rhombohedral SeTeZn2 (No. 160) (+2% uniaxial strain along [0001], other dimensions held) was studied in PBE0@PBE, where its theoretical direct band gap equals 1.999 eV. Experiment gives unstrained ZnSe0.5Te0.5 (alloy, F-43m) a band gap of 2.12 eV.
Within PBE, rhombohedral AsGaInP (No. 160) (+1.5% biaxial strain in the (0001) plane) (remark: doubtful: the gap is so narrow that the bands may be crossed or inverted) is found to have a theoretical direct band gap of 0.105 eV.